DFT results

When MoCSi [I4mm] (-0.8% biaxial strain in the (001) plane) is calculated with GGA-PBEsol (remark: without LO-TO splitting), the highest optical phonon frequency at Γ is 482 1/cm.
We ran GGA-PBEsol on trigonal TiSi2C3 [P3m1] and found that its formation energy per atom is -0.1 eV/atom.